First-principles data

Within DD-r2SCAN, a vacancy of Be in wurtzite BeO (space group P63mc) (in its lowest form at each charge) (remark: not checked against measurements) is found to have a relaxation volume ΔV_rel of the -2 charge state, Fermi energy at the valence band edge of 5.2 Å3, a relaxation volume for q = -2, EF at the CBM of -11.1 Å3, a dΔE_f/dε for (001) in-plane biaxial strain (positive in tension), q = -2, εF = 0 at the VBM of -253 meV/% and a strain coefficient of the formation energy for uniaxial stress along [100], tension positive, charge state q = -2, EF = VBM of -95 meV/%. Within B2GP-PLYP-D3(BJ)//ωB97X-D3(BJ), the RuH2 + Cl channel of gas-phase RuH2Cl dissociation (remark: not checked against measurements; a species has a lower, rearranged form) is found to have a D_0 of 3.41 eV. hexagonal Ba-Cu-Bi compound BaCuBi (space group P63/mmc) (relaxed using the r2SCAN functional) was studied in DFT (PBEsol) (remark: without dispersion, so weakly bound layers or chains may lie too far apart; its Fermi surface is small, so slight doping could change this greatly; it has a gap, or nearly one, in some functional, so may be no metal), where its average carrier speed at the Fermi level equals 3.35 ×10⁵ m/s. Within ωB97M-V/SMD//B3LYP-D4, the aq. reaction producing GeF2(OH)2 + SiH4 from HF + GeF(OH)2(SiH3) (purely implicit solvation in pure water, undissociated molecules at 1 M) (remark: checked against only a few measurements; the continuum hydrates HF too weakly) is found to have a G(products) − G(reactants) at 25 °C of -35.5 kJ mol⁻¹ and an electronic energy change of the reaction of -26.2 kJ mol⁻¹. CH adsorbed on Rh(111) with an I precoverage of 6.0 nm⁻² (slab area 1.01 × 10⁻¹⁴ cm² per cell) was studied in rev-vdW-DF2 (remark: this method missed its lab check on clean surfaces), where its formation energy relative to CH4(g) and H2(g) equals 1.11 eV and its E_ads − E_ads(clean surface), positive if weaker equals 0.51 eV. Within HSE06 ΔSCF on r2SCAN geometries, an O substitutional (OC) in diamond (C) (charge +2, atom: O with 4 C at 1.67 Å, part of the defect) (remark: such values missed their lab check; less sure, as charge may have moved towards the hole) is found to have an O 1s core-level binding energy shift relative to interstitial O in charge state 0 of 4.66 eV. gaseous GaF3(CO)⁻ (doublet, anion of: carbonyltrifluorogallium) was studied in ωB97X-D3(BJ), where its r(Ga-F) (center to ligand) equals 1.800 Å, its Ga-C internuclear distance equals 2.070 Å, its min ∠C-Ga-F equals 107 °, its maximum C-Ga-F angle equals 116 °, its smallest F–Ga–F valence angle equals 108 ° and its widest F–Ga–F angle equals 109 °. the reaction of the H2PO4⁻ anion with MoO2(OH)–OMoO2OH (model compound for MoO3) that cleaves the Mo–O linkage in water (with 3 extra explicit water molecules and 1 M etchant, route where the new group first attaches to the metal) was studied in PBE0-D3(BJ)/SMD//B3LYP-D4 (remark: this method missed its lab check; the vibrations don't confirm a saddle; the metal has fewer neighbors than in many solids, so may react far more easily than its film; the metal may hold too few waters; ωB97M-V's barriers on metals are below measured ones; forms with a further bridge, which can be much lower, were left out), where its ΔG‡(25 °C, largest rise from reactants or any earlier minimum) equals 28.1 kJ mol⁻¹ and its log10(k_Eyring/s⁻¹) per bond at 25 °C with 1 mol/L etchant equals 7.9. gaseous Co(EtCp)2 (name: bis(ethylcyclopentadienyl)cobalt) was studied in binary-encounter-Bethe (BEB) theory on Hartree-Fock orbitals with an ωB97M-V threshold (remark: not checked against measurements; its ionization threshold is unsure; Hartree-Fock's electronic state may differ from DFT's), where its Maxwellian-averaged ionization rate coefficient at an electron temperature of 2 eV equals 1.9e-15 m³/s, its Maxwellian-averaged ionization rate coefficient at an electron temperature of 3 eV equals 9.6e-15 m³/s, its Maxwellian-averaged ionization rate coefficient at an electron temperature of 5 eV equals 4.8e-14 m³/s and its Maxwellian-averaged ionization rate coefficient at an electron temperature of 10 eV equals 2.3e-13 m³/s. Within r2SCAN+rVV10, the P21/c monoclinic phase of ZrO2 with Ba dopants at 3.12% of cation sites and charge-neutralizing O vacancies at 1.56% of sites (film constrained in plane to the (001) net of the polar phase, biaxially strained by +3%, own lowest-energy orientation, alloy modeled by one Zr31BaO63 SQS) (remark: not checked against measurements) is found to have a smallest pseudocubic lattice constant of 5.125 Å, an intermediate pseudocubic lattice parameter of 5.214 Å and a longest pseudocubic lattice parameter of 5.450 Å. The band of the Ge-H stretch of GeH bonded to two Ge (one mode per cell) at the reacting site after the step GeH3* → GeH* + H2(g) (at the two atoms of one dimer (Ge-GeH3 and Ge-H)) on otherwise H-covered Ge(001)-2×1 (2.6 nm² cell) was studied in DFT (PBEsol) (remark: not checked against measurements; the product may have lower forms; rough, from few k-points), where its infrared intensity per cell, sum of the two in-plane polarizations equals 990 km/mol. a system of two uncharged Cr atoms in free space (spin treatment: unrestricted, state: lowest found) was studied in scalar-relativistic Hartree-Fock (remark: unlike r2SCAN's), where its net number of unpaired electrons at 0.2 Å equals 2 and its net number of unpaired electrons at 0.5 Å equals 4.